DFT results

orthorhombic Ag2Pt in Cmcm, No. 63
functional: r²SCAN
near-Fermi-level density of states (DOS, window half-width ≈ 0.2 eV): 0.271 states/eV per atom
polarization-averaged intraband plasma energy: 5.419 eV
(ρλ)_avg over directions: 15.19 10⁻¹⁶ Ω m²

tetragonal GaZnTiTa in I-4m2, No. 119
functional: HSE03+SOC
near-Fermi-level density of states (DOS, window half-width ≈ 0.2 eV): 0.502 states/eV per atom
⟨v_F⟩: 4.825 10⁵ m/s

monoclinic Ga3InAsSb3 in Cm, No. 8, at 1.5 GPa
functional: TASK
near-Fermi-level density of states (DOS, window half-width ≈ 0.2 eV): 0.334 states/eV per atom

tetragonal Rh2ScSi2 in I4/mmm, No. 139
functional: SCAN
near-Fermi-level density of states (DOS, window half-width ≈ 0.2 eV): 0.386 states/eV per atom

monoclinic WOBr3 in C2/m, No. 12, -1% uniaxial strain along [100]
functional: OFR2
near-Fermi-level density of states (DOS, window half-width ≈ 0.2 eV): 0.927 states/eV per atom

rhombohedral HgNa3F6 in R3, No. 146
functional: BEEF-vdW
remark: doubtful: the average over energy may be far from the value at the Fermi level itself, and can even change the other way
near-Fermi-level density of states (DOS, window half-width ≈ 0.2 eV): 1.051 states/eV per atom

tetragonal CuCo2Nb in P4/mmm, No. 123
functional: OFR2
near-Fermi-level density of states (DOS, window half-width ≈ 0.2 eV): 0.212 states/eV per atom
⟨v_F⟩: 3.997 10⁵ m/s

Mn3Co in Pm-3m, on the lattice of Mn3Ir
functional: GGA-PBEsol
near-Fermi-level density of states (DOS, window half-width ≈ 0.2 eV): 1.561 states/eV per atom
⟨v_F⟩: 2.633 10⁵ m/s
spin polarization ratio near the Fermi energy: 18.51 %
largest on-site spin moment: 0.338 μB